Computed values

compound	space group	experiment	theory	remark	result
AgHg4Br5	Imm2	-	r²SCANh	-	high-frequency dielectric constant 5.69; lowest optical phonon frequency ω_opt(Γ) 17 cm^-1; max. Gamma-point phonon frequency (incl. LO/TO splitting) 205 cm^-1
MgAl3	P4/mmm	-	DFT-r2SCAN	-	density ρ 2.52 g/cm^3; cohesive energy per atom 3.10 eV/atom; electronic density of states at the Fermi level N(E_F) 0.371 per eV per atom
AlN	P6_422	AlN (P63mc): cohesive energy = 267 kcal/mol; AlN (wurtzite, P63mc): density = 3.26 g/cm³ (300 K)	DFT-r2SCAN	-	density ρ 3.61 g/cm^3; cohesive energy per atom 5.40 eV/atom
In2SeS(01-18)	R3m	-	DFT-r2SCAN	may be polar	surface energy σ 0.4 J/m^2